Computed values

According to DFT (r2SCAN), Mg incorporated on the Si sublattice complexed with P incorporated on the C sublattice (MgSi–PC) in 4H-SiC (on the quasi-cubic site of C and the quasi-cubic site of Si, net spin 1 μB at charge 0 and 0 μB at charge -1) (remark: such values missed their lab check) has an emission width at 0 K (electron capture at charge 0) of 0.39 eV and an emission width at 0 K (hole capture at charge -1) of 0.27 eV.
According to optB88-vdW//rev-vdW-DF2, the reaction Ru(acac)2(CO)2* → Ru(acac)(CO)2* + acac* on Al/Ru-terminated RuAl(110) (acac: acetylacetonate) (remark: the same calculation in rev-vdW-DF2 missed its lab check; DFT didn't follow the whole path) has an activation barrier from the adsorbed reactant of 0.73 eV and an energy of the transition state relative to the gas-phase reactant of -2.28 eV.
According to DD-PBE0 on HSE06 geometries, Pt incorporated on the Al sublattice (PtAl) in wurtzite AlN in P63mc (charge +1, spin 1, about C3v symmetry, nucleus: N with 3 Al at 1.88 to 1.91 Å and 1 Pt at 2.05 Å, 2.05 Å from the atom with the most spin, mean of 3 alike) has an isotropic ¹⁴N hyperfine coupling a of 8.19 MHz, an axial ¹⁴N hyperfine coupling b (A∥ = a + 2b) of 4.77 MHz, a quadrupole coupling eQVzz/h of ¹⁴N of 3.17 MHz and a net spin on the atom (in its Voronoi cell) of 0.284 electrons.
At the rev-vdW-DF2 level, an adlayer of iPr-dad on Al-terminated NiAl(100) (1.49 nm² cell, iPr-dad: 1,4-diisopropyl-1,4-diazabutadiene) (remark: not checked against measurements) shows a mean adsorption energy per adsorbate (negative if bound) (0.7 per nm²) of -4.05 eV, a mean adsorption energy per adsorbate (negative if bound) (1.3 per nm²) of -4.02 eV and a mean adsorption energy per adsorbate (negative if bound) (2.0 per nm²) of -3.59 eV.
At the hybrid DFT (HSE06) level, Al incorporated on the Zr sublattice complexed with Ga incorporated on the Zr sublattice (AlZr–GaZr) in monoclinic ZrO2 in P21/c (charge -1, spin 1/2, about C1 symmetry, nucleus: Zr with 7 O at 2.03 to 2.29 Å, 2.23 Å from the atom with the most spin) (remark: this charge is never the stable one; the isotropic part lacks core polarization) shows an axial ⁹¹Zr hyperfine coupling b (A∥ = a + 2b) of -0.63 MHz.
At the PBEsol + Kubo-Greenwood level, disorder due to antisite defects in Ni3Al in Pm-3m (order parameter η = 0.74 (η = 1 ordered, η = 0 random), parallel initial spins, ions fixed at their sites, isotropic average over directions) (remark: not checked against measurements; spin-orbit coupling, which is left out, would probably raise it; functionals differ widely on it; any ferromagnetism of this host is weak, and may not be real) shows a residual resistivity of one spin channel alone (spin parallel to the starting moments) of 130 μΩ cm and a residual resistivity of one spin channel alone (spin antiparallel to the starting moments) of 180 μΩ cm.
At the r²SCAN-D4/SMD//B3LYP-D4 level, HF2⁻-mediated Si–O bond scission in the SiGe model cluster Si(GeH3)3-OH in water (3 extra explicit H2O, [etchant] = 1 M, associative pathway) (remark: this method missed its lab check) shows a Gibbs energy of the reactant complex relative to the separated reactants (25 °C) of 13.2 kJ/mol, a Gibbs energy of the first transition state relative to the separated reactants (Si-F forms and 2 H transfers, 25 °C) of 46.5 kJ/mol, a Gibbs energy of the intermediate relative to the separated reactants (adduct, 25 °C) of 39.6 kJ/mol and a Gibbs energy of the product complex relative to the separated reactants (25 °C) of 9.4 kJ/mol.
According to r²SCAN ΔSCF, an O atom (neighbours In at 2.05 Å (which has 5 O), In at 2.06 Å (5 O), In at 2.13 Å (6 O)) in In-Zn-O in the amorphous phase (In:Zn at. ratio 5:1) (non-defective cell, melt-quench realization 3) (remark: not checked against measurements; a learned potential made the glass) has a core-level O 1s binding-energy shift (relative to its element's mean in the defect-free film) of -0.32 eV.
According to harmonic transition-state theory on optB88-vdW//rev-vdW-DF2, Si3H8* → SiH3SiHSiH3* + H* on F-precovered, Si-terminated tetragonal WSi2(112) (14.5 F/nm²) (A = 1.24 nm²) (remark: the same calculation in rev-vdW-DF2 missed its lab check on clean surfaces' barriers; the surface itself rearranges; the layer rearranges into a lower form than its reference; the layer has a lower arrangement that the search missed; counts from the reactant's rearranged layer; the top may be too high, as its layer is in a higher form than the reactant's; may include a further rebuilding of the surface) has a log10 of the forward rate constant in s⁻¹ (200 °C) of 3.0, a log10 of the forward rate constant in s⁻¹ (300 °C) of 4.5 and a log10 of the forward rate constant in s⁻¹ (400 °C) of 5.6.
According to HSE06-D3(BJ), the band of the symmetric Si-Cl stretch of Cl bonded to Si (one mode per cell) at the reacting site after the step O-SiMe3* + SiCl4 → O-SiCl3* + SiMe3Cl (earlier: SiMe3(NMe2) binds at O-H and loses NMe2 as HNMe2) on hydroxylated α-cristobalite SiO2(101) (single silanols, 4.9 OH/nm²) (simulation cell of 1.6 nm²) (remark: such values missed their lab check in r2SCAN+rVV10; the product may have lower forms; less sure, as it couples to atoms that were held) has a harmonic wavenumber of 460 cm-1.
According to r²SCAN with semicore states, an O atom (bonded to 3 In and 1 Ga at 1.90 to 2.56 Å) in In-Ga-O in the amorphous phase (In:Ga at. ratio 2:1) (non-defective cell, melt-quench realization 3) (remark: such values missed their lab check; a learned potential made the glass) has a quadrupole coupling C_Q of ¹⁷O of 3.08 MHz.
According to DFT (r2SCAN), an O atom (bonded to 3 Ga; 3.30 Å from the defect) at an O vacancy (charge +2; the missing O was bonded to 3 Ga; nearest metals Ga at 2.2 Å, Ga at 2.4 Å, Ga at 2.5 Å, Ga at 2.5 Å and Ga at 2.8 Å) in Ga-Zn-O in the amorphous phase (Ga:Zn at. ratio 5:1) (remark: such values missed their lab check; a learned potential made the glass; includes a lasting rearrangement of the glass) has a quadrupole coupling C_Q of ¹⁷O of 6.54 MHz and a field-gradient asymmetry η of 0.14.
According to DD-PBE0 on HSE06 geometries, Li on Mg's site next to N on O's site in MgO in Fm-3m (charge +3, spin 1/2, about Cs symmetry, nucleus: Mg with 5 O at 1.95 to 2.14 Å and 1 N at 2.34 Å, 2.34 Å from the atom with the most spin, mean of 2 alike) has a quadrupole coupling eQVzz/h of ²⁵Mg of 7.09 MHz and a net spin on the atom (in its Voronoi cell) of 0.004 electrons.
At the harmonic transition-state theory on r²SCAN+rVV10//rev-vdW-DF2 level, the reaction Ir(MeCp)(chd)* → Ir(cyclo[CH2CHCHCHCHCH])(MeCp)* + H* on Ir(211) (chd: 1,3-cyclohexadiene) (remark: the same calculation in rev-vdW-DF2 missed its lab check on barriers; an adsorbate's ring lies on the surface, and has nearly left its metal; DFT didn't follow the whole path) shows a log10 of the forward rate constant in s⁻¹ (200 °C) of 2.1, a log10 of the forward rate constant in s⁻¹ (300 °C) of 3.9 and a log10 of the forward rate constant in s⁻¹ (400 °C) of 5.2.
According to PW6B95-D3(BJ)//ωB97X-D3(BJ), the reactant complex of the gas-phase protolysis Ir(cod)Cp + HCl → Ir(cod)Cl + CpH (singlet; cod: 1,5-cyclooctadiene) (remark: not checked against measurements) has an enthalpy at 298 K relative to the separated reactants of -30.2 kJ/mol.
At the HISS level, Pt on Si's site next to Sb on Si's site in diamond cubic Si in Fd-3m (net spin 0 μB at charge +1 and 1 μB at charge 0) (remark: such barriers missed their lab check, and real ones can be far lower) shows a Marcus capture barrier (electron capture at charge +1) of 0.53 eV and a Marcus capture barrier (hole capture at charge 0) of 0.44 eV.
At the r²SCAN+rVV10 level, initially bare NbN(100) after replacing 5.2 N per nm² with O (cell area 0.78 nm²) (remark: the slab may be too thin) shows a mean Bader charge (added O bonded to 1 Nb) of -0.91 e and a mean O-Nb bond length (added O bonded to 1 Nb) of 1.698 Å.
According to HSE06 ΔSCF, an O atom (bonded to 2 Si at 1.61 to 1.65 Å with an angle of 138°; 4.7 Å from the defect's centre; 1.0 Å into the amorphous SiO2 from the Si0.75Ge0.25/SiO2 interface at the channel's upper face) at an O vacancy with added 2 F (charge 0; 0.2 Å into the Si0.75Ge0.25 from the Si0.75Ge0.25/SiO2 interface at the channel's upper face) in a stack of HfO2/SiO2 on Si0.75Ge0.25(001) strained to Si (remark: atoms' shifts narrowly missed their lab check; one small model of the interface; the alloy is an ordered stand-in) has a core-level O 1s binding-energy shift (relative to the same atom without the defect) of -0.25 eV.
At the PBEsol on rescaled r²SCAN geometries level, one additional O atom incorporated in an amorphous Ni55W45 matrix (in one cell, at the highest saddle of the easiest endless path, with nearby atoms Ni 1.85, W 2.04, W 2.05, W 2.07, Ni 2.14, W 2.49 Å away, without zero-point energy) (remark: not checked against measurements; the glass itself settled at a site, which makes this unsure; a most stable site has a host atom moved to another place, and a lower one may have been missed; for H in metallic glasses such barriers are mostly above the measured ones; a learned potential made the glass) shows an activation energy of diffusion of 1.80 eV.
According to r²SCAN+rVV10, the reaction HCl(g) → HCl(surface, split or whole) on hydroxylated bixbyite Y2O3(111), with 3.1 bridging OH per nm², after adsorbing 0.5 HCl per nm² (1.94 nm² cell) (remark: not checked against measurements) has a mean reaction energy (from zero up to this coverage) of -2.96 eV.
According to DD-RSH-CAM, B incorporated on the Mg sublattice (BMg) in MgZn7Se8 in F-43m (alloy with ordered site occupancies) has a distance from the B atom to its nearest neighbour, Se (charge +1) of 2.11 Å, a displacement of the B atom from the lattice site (charge +1) of 0.00 Å, a distance from the B atom to its nearest neighbour, Se (charge -1) of 2.05 Å and a displacement of the B atom from the lattice site (charge -1) of 1.26 Å.
At the r²SCAN molecular dynamics level, one impact of a neutral 25 eV Ne atom on Si0.5Ge0.5(100)-(2×1), with one Cl on each dimer atom (incident along the normal, aimed at a point 0.1 Å from the highest Si atom, on a line that passes 0.64 Å from Cl 1.9 Å above the top and 0.10 Å from Si at the top, slab at 0 K) (remark: one trajectory, not a mean) shows a kinetic energy of the atoms that stay (at the run's end, after 514 fs) of 4.91 eV, a gain in potential energy (at the run's end, after 514 fs) of 9.90 eV and an energy carried off by the damping that stands for the surrounding solid (at the run's end, after 514 fs) of 7.00 eV.
At the r²SCAN+rVV10 level, the reaction O-Zr(NMe2)3* + H2O → O-Zr(NMe2)2(OH)* + HNMe2 (co-reactant's ligand exchange; following O-H* + Zr(NMe2)4 → O-Zr(NMe2)3* + HNMe2; the grafted Zr is bonded to one O and two OH of the surface) on hydroxylated hexagonal La2O3(0001), with 10.0 OH per nm² (1.20 nm² cell) (remark: the saddle covers only a later part of the step) shows a H-N distance at the transition state (a bond that the reaction forms) of 1.02 Å, a Zr-O distance at the transition state (a bond that the reaction forms) of 2.71 Å, a O-H distance at the transition state (a bond that the reaction breaks) of 2.02 Å, a Zr-N distance at the transition state (a bond that the reaction breaks) of 2.65 Å and a lower bound on the transition state's imaginary frequency of 31 cm-1.
At the PW6B95-D3(BJ)//ωB97X-D3(BJ) level, the product complex of the vapor-phase ligand redistribution Ta(CH3)3Br2 + Al(CH3)3 → Ta(CH3)4Br + Al(CH3)2Br (S = 0) (remark: not checked against measurements) shows an enthalpy at 298 K relative to the separated reactants of -66.1 kJ/mol.
According to DFT (r2SCAN), α-Ga2O3 (R-3c) with Sb on 6.25% of the Ga sites (2.6×10²¹ cm⁻³) (periodic array of neutral dopants, at the undoped r2SCAN lattice, no spin-orbit coupling) (remark: not checked against measurements) has a mean energy of the Sb p level in the conduction band (above the valence band edge) of 6.51 eV, a bottom of the Sb p level in the conduction band (above the valence band edge) of 6.07 eV, a top of the Sb p level in the conduction band (above the valence band edge) of 6.80 eV, a filling of the Sb p level in the conduction band of 0.0 % and a share on Sb of the Sb p level in the conduction band of 39 %.
According to ωB97M-V//ωB97X-D3(BJ), the gas-phase ligand exchange HfI4 + TiCl4 → HfClI3 + TiCl3I (remark: not checked against measurements) has a reaction enthalpy at 298 K of -4.0 kJ/mol, a Gibbs energy of reaction at 100 °C and 1 bar of -14.1 kJ/mol, a Gibbs energy of reaction at 200 °C and 1 bar of -16.7 kJ/mol, a Gibbs energy of reaction at 300 °C and 1 bar of -19.4 kJ/mol and a Gibbs energy of reaction at 400 °C and 1 bar of -22.1 kJ/mol.
According to r²SCAN with semicore states, a Zn atom (bonded to 4 O at 1.92 to 2.04 Å) in amorphous In-Zn oxide (In:Zn = 1:1) (defect-free, quenched sample 6) (remark: such values missed their lab check; a learned potential made the glass) has a quadrupole coupling C_Q of ⁶⁷Zn of 29.5 MHz.
At the DFT (r2SCAN) level, interstitial O near the a-HfO2/a-In2O3 interface (0.0 Å into the amorphous HfO2 from interface 1, bonded to 1 Hf + 2 O at charge +2, bonded to 2 Hf + 1 In at charge -2, Fermi level at the VBM of amorphous In2O3, against O2 molecules) (remark: one site in one model; not checked against measurements) shows a formation energy (charge +1) of 0.54 eV, a formation energy (charge 0) of 0.77 eV and a formation energy (charge -2) of 2.76 eV.
At the RPBE at r²SCAN's lattice level, Al incorporated on the Si sublattice complexed with a vacant N site (AlSi–VN) in β-Si3N4 (charge -1, Cs symmetry, local vibrational mode: the highest of 2, mostly of atoms other than the defect's Al, in a phonon gap) (remark: its lab check passed, but had no case like this) shows a harmonic wavenumber of 825 cm-1.
At the harmonic transition-state theory on r²SCAN+rVV10//rev-vdW-DF2 level, the reaction MoF6* → MoF5* + F* on Si-terminated Mo3Si(110) precovered with 14.8 H per nm² (1.35 nm² cell) (remark: the same calculation in rev-vdW-DF2 missed its lab check on clean surfaces' barriers; any barrier to entering the layer is left out; may be too fast, as any rise to the separated fragments isn't counted) shows a log10 of the reaction probability per collision from the gas (300 °C, if the layer doesn't block it) of 0.0.
According to r²SCAN+rVV10 with HSE06 band edges, Ta at an interstitial site (Ta_{i}) in BiSbTe3 in P2/m (ordered phase of the alloy, optimal growth conditions for incorporation, Ta chemical potential -0.84 eV relative to its elemental reference) (remark: an unsure finite-size correction; a lower state may be missing; not checked against measurements) has a formation energy with Fermi level at valence band top (charge +5) of 1.22 eV, a formation energy with Fermi level at valence band top (charge +4) of 1.41 eV, a formation energy with Fermi level at valence band top (charge +3) of 1.53 eV, a formation energy with Fermi level at valence band top (charge +2) of 1.89 eV, a formation energy with Fermi level at valence band top (charge +1) of 2.29 eV and a formation energy with Fermi level in mid gap of 2.44 eV.
According to ωB97M-V//r²SCAN+rVV10, the reaction Zr* + 4 F* + 3 H2(g) → Zr vacancy + ZrH3F(g) + 3 HF(g) at a top Zr atom (originally bonded to 6 F) on amorphous ZrF4 (cell area 1.39 nm²) (remark: r2SCAN+rVV10 missed its lab check on which materials etch; one site of one small amorphous model) has an overall reaction energy per atom removed of 9.69 eV.